In3NO3 (No. 166); PBE; atomic volume: 14.1 Å³/atom
YPd3N2I2 (Cc), -4.5% biaxial strain in the (001) plane; PBE; cell parameter a: 10.60 Å; unit-cell parameter b: 11.03 Å; lattice parameter c: 6.071 Å; crystal density: 6.538 g/cm³; average nearest-neighbour interatomic distance: 2.192 Å; shortest bond length from Y to its first coordination sphere: 2.228 Å